DFT results

[r2SCAN] monoclinic Al2LaY6 (space group C2/m): electrons per atom (filled shells, Al 3p) = 2.3, band centre from the Fermi level (filled shells, Al 3p) = -1.79 eV
[r2SCAN] tetragonal BTe2Ti4 (space group I4/m): electrons per atom (filled shells, Te 5p) = 4.5, band centre from the Fermi level (filled shells, Te 5p) = -4.46 eV
[r2SCAN] monoclinic AgIn3Mg6 (space group P2_1/m): electrons per atom (filled shells, Ag 4d) = 9.9, band centre from the Fermi level (filled shells, Ag 4d) = -5.32 eV, electrons per atom (filled shells, In 5s) = 1.5, band centre from the Fermi level (filled shells, In 5s) = -5.45 eV, electrons per atom (filled shells, In 5p) = 2.9, band centre from the Fermi level (filled shells, In 5p) = -2.95 eV
[r2SCAN] orthorhombic Mg5Pd6Ti (space group Cmmm): electrons per atom (filled shells, Ti 3d) = 2.8, band centre from the Fermi level (filled shells, Ti 3d) = -2.36 eV, electrons per atom (filled shells, Pd 4d) = 9.5, band centre from the Fermi level (filled shells, Pd 4d) = -3.42 eV
[r2SCAN] HfZrInC (space group P-3m1): electrons per atom (filled shells, Hf 5d) = 2.9, electrons per atom (filled shells, Zr 4d) = 2.9, band centre from the Fermi level (filled shells, Zr 4d) = -2.42 eV, electrons per atom (filled shells, In 5s) = 1.2, band centre from the Fermi level (filled shells, In 5s) = -5.28 eV, electrons per atom (filled shells, In 5p) = 2.2
[r2SCAN+rVV10] triclinic C24H26N4O6S2 (space group P-1): electrons per atom (filled shells, C 2p) = 2.7, band centre from the valence band top (filled shells, C 2p) = -5.24 eV, electrons per atom (filled shells, H 1s) = 0.6, band centre from the valence band top (filled shells, H 1s) = -6.35 eV, electrons per atom (filled shells, O 2p) = 4.9, band centre from the valence band top (filled shells, O 2p) = -3.76 eV
[r2SCAN+rVV10] orthorhombic AlCa11Sb9 (space group Iba2): electrons per atom (filled shells, Al 3p) = 2.2, electrons per atom (filled shells, Sb 5s) = 1.7, band centre from the valence band top (filled shells, Sb 5s) = -8.72 eV, electrons per atom (filled shells, Sb 5p) = 4.7, band centre from the valence band top (filled shells, Sb 5p) = -1.81 eV
[r2SCAN+rVV10] monoclinic CuIn3K2Se6 (space group C2/c): electrons per atom (filled shells, K 3p) = 6.0, band centre from the valence band top (filled shells, K 3p) = -13.97 eV, electrons per atom (filled shells, Cu 3d) = 9.8, band centre from the valence band top (filled shells, Cu 3d) = -1.16 eV, electrons per atom (filled shells, In 5s) = 1.0, band centre from the valence band top (filled shells, In 5s) = -6.31 eV
[r2SCAN] Ba2In3Ga4Sn (space group P-4m2): electrons per atom (filled shells, Ga 4s) = 1.2, band centre from the Fermi level (filled shells, Ga 4s) = -6.31 eV, electrons per atom (filled shells, Ga 4p) = 2.3, band centre from the Fermi level (filled shells, Ga 4p) = -3.04 eV, electrons per atom (filled shells, Sn 5s) = 1.4, band centre from the Fermi level (filled shells, Sn 5s) = -7.19 eV
[r2SCAN+rVV10] hexagonal Ba5HP3 (space group P6_3/mcm): electrons per atom (filled shells, Ba 5p) = 6.0, band centre from the valence band top (filled shells, Ba 5p) = -13.50 eV, electrons per atom (filled shells, P 3p) = 4.9, band centre from the valence band top (filled shells, P 3p) = -1.27 eV, electrons per atom (filled shells, H 1s) = 1.6, band centre from the valence band top (filled shells, H 1s) = -3.28 eV
[r2SCAN] rhombohedral MgRhSrZn (space group R3m): electrons per atom (filled shells, Rh 4d) = 9.0, band centre from the Fermi level (filled shells, Rh 4d) = -1.93 eV, electrons per atom (filled shells, Zn 3d) = 10, band centre from the Fermi level (filled shells, Zn 3d) = -7.21 eV
[r2SCAN] NbCoRhIr (space group Pmmm): electrons per atom (filled shells, Nb 4d) = 4.2, band centre from the Fermi level (filled shells, Nb 4d) = -3.49 eV, electrons per atom (filled shells, Co 3d) = 7.7, band centre from the Fermi level (filled shells, Co 3d) = -2.35 eV, electrons per atom (filled shells, Rh 4d) = 8.2, band centre from the Fermi level (filled shells, Rh 4d) = -3.19 eV
[r2SCAN] orthorhombic Nb2Si6W (space group C222): electrons per atom (filled shells, Nb 4d) = 4.7, band centre from the Fermi level (filled shells, Nb 4d) = -3.05 eV, electrons per atom (filled shells, W 5d) = 5.3, band centre from the Fermi level (filled shells, W 5d) = -3.26 eV, electrons per atom (filled shells, Si 3p) = 2.7, band centre from the Fermi level (filled shells, Si 3p) = -4.64 eV
[r2SCAN] tetragonal GeSiSrZn2 (space group I4mm): electrons per atom (filled shells, Zn 3d) = 10, band centre from the Fermi level (filled shells, Zn 3d) = -8.01 eV, electrons per atom (filled shells, Ge 4s) = 1.6, band centre from the Fermi level (filled shells, Ge 4s) = -9.22 eV, electrons per atom (filled shells, Ge 4p) = 3.9, band centre from the Fermi level (filled shells, Ge 4p) = -3.30 eV
[r2SCAN] tetragonal Ag2BiMg (space group P4/mmm): electrons per atom (filled shells, Ag 4d) = 9.9, band centre from the Fermi level (filled shells, Ag 4d) = -5.20 eV, electrons per atom (filled shells, Bi 6s) = 1.9, band centre from the Fermi level (filled shells, Bi 6s) = -11.03 eV, electrons per atom (filled shells, Bi 6p) = 3.8, band centre from the Fermi level (filled shells, Bi 6p) = -3.05 eV
[r2SCAN] orthorhombic Fe5Ta6W (space group Cmmm): electrons per atom (filled shells, Ta 5d) = 4.0, band centre from the Fermi level (filled shells, Ta 5d) = -2.70 eV, electrons per atom (filled shells, W 5d) = 5.2, band centre from the Fermi level (filled shells, W 5d) = -2.44 eV, electrons per atom (filled shells, Fe 3d) = 6.8, band centre from the Fermi level (filled shells, Fe 3d) = -2.09 eV
[r2SCAN] rhombohedral BaF6Ir (space group R-3): electrons per atom (filled shells, Ba 5p) = 6.0, band centre from the valence band top (filled shells, Ba 5p) = -11.08 eV, electrons per atom (filled shells, Ir 5d) = 6.4, band centre from the valence band top (filled shells, Ir 5d) = -3.22 eV, electrons per atom (filled shells, F 2p) = 5.6, band centre from the valence band top (filled shells, F 2p) = -4.47 eV
[r2SCAN+rVV10] C10H11N3O3 (space group P-1): electrons per atom (filled shells, C 2p) = 2.7, band centre from the valence band top (filled shells, C 2p) = -4.91 eV, electrons per atom (filled shells, H 1s) = 0.7, band centre from the valence band top (filled shells, H 1s) = -5.57 eV, electrons per atom (filled shells, O 2p) = 4.4, band centre from the valence band top (filled shells, O 2p) = -3.41 eV
[r2SCAN] Sr2Pd3CuSb4 (space group P-4m2): electrons per atom (filled shells, Sb 5p) = 3.8, band centre from the Fermi level (filled shells, Sb 5p) = -3.24 eV
[r2SCAN] orthorhombic AgLaPd2 (space group Pmmn): electrons per atom (filled shells, La 5d) = 2.1, band centre from the Fermi level (filled shells, La 5d) = -2.60 eV, electrons per atom (filled shells, La 4f) = 0.2, band centre from the Fermi level (filled shells, La 4f) = -2.56 eV, electrons per atom (filled shells, Pd 4d) = 9.3, band centre from the Fermi level (filled shells, Pd 4d) = -2.86 eV
[r2SCAN] Mg2ZrO4 (space group C2/m): electrons per atom (filled shells, Zr 4d) = 1.7, band centre from the valence band top (filled shells, Zr 4d) = -2.90 eV, electrons per atom (filled shells, O 2p) = 5.2, band centre from the valence band top (filled shells, O 2p) = -1.81 eV
[r2SCAN+rVV10] ThNAt (space group P4/nmm): electrons per atom (filled shells, Th 6d) = 1.9, band centre from the valence band top (filled shells, Th 6d) = -2.54 eV, electrons per atom (filled shells, Th 5f) = 0.7, band centre from the valence band top (filled shells, Th 5f) = -1.34 eV, electrons per atom (filled shells, N 2p) = 3.8, band centre from the valence band top (filled shells, N 2p) = -1.77 eV
[r2SCAN] monoclinic Al2S4V (space group C2/m): electrons per atom (filled shells, Al 3p) = 1.7, electrons per atom (filled shells, V 3d) = 3.8, band centre from the valence band top (filled shells, V 3d) = -1.28 eV, electrons per atom (filled shells, S 3p) = 4.7, band centre from the valence band top (filled shells, S 3p) = -3.92 eV
[r2SCAN] tetragonal Ca2Ge2Mg (space group P4/mbm): electrons per atom (filled shells, Ge 4s) = 1.7, band centre from the Fermi level (filled shells, Ge 4s) = -8.13 eV, electrons per atom (filled shells, Ge 4p) = 3.8, band centre from the Fermi level (filled shells, Ge 4p) = -1.97 eV